DFT results

| Compound | Space group | Case | Method | Result |
|---|---|---|---|---|
| Rh$_{4}$Sc$_{5}$La | #123 | neutral Rh vacancy (site 1 of 2), periodic cell with 40 atoms | DFT (PBEsol) | density of states within about 0.4 eV of the Fermi level 0.714 states/eV per atom |
| W3MoSi8 | Cmmm | Ge substituting for Si (next to 1 Mo, 5 Si and 4 W), 12.5% Ge | r2SCAN meta-GGA | lattice constant a 6.457 Å; lattice constant b 15.70 Å; lattice constant c 3.225 Å; mean distance from the doped site to its 10 nearest neighbours 2.655 Å; change in volume per atom 1.512 % |
| Mo$_{14}$VHf | #65 | neutral Mo vacancy (site 2 of 6), relative to the pure elements, supercell of 32 atoms | DFT (PBEsol) | defect formation energy 3.66 eV |
| Zn$_{2}$BeSeTe$_{2}$ | #156 | - | DFT (PBEsol) | mean electron mass 0.12 m_e |